Sc5HfN4 in C2/m
functional: r2SCAN
N(E_F): 0.33 per eV per atom

SrCa8Ir2 in #12
functional: r2SCAN
absorption cross section per unit volume of a small sphere in water from 400 to 700 nm: 40 μm²/μm³
absorption cross section per unit volume of a small sphere in water from 700 to 1350 nm: 8.2 μm²/μm³

Ta3Nb3B4 in #38
functional: r2SCAN
mean imaginary dielectric constant ε₂ due to interband transitions at wavelengths of 800 to 2500 nm: 34

BaCaCuAl in R3m
functional: r2SCAN+rVV10
Re ε_r at 633 nm wavelength: -10
ε_2 at 633 nm: 8.9